DFT results

MgCoB4 (Cmmm), spin-orbit: if heavy by r²SCAN with the coupling to phonons → Sommerfeld coefficient γ in r2SCAN, with any correction for spin-orbit coupling 2.17 mJ/(mol K²)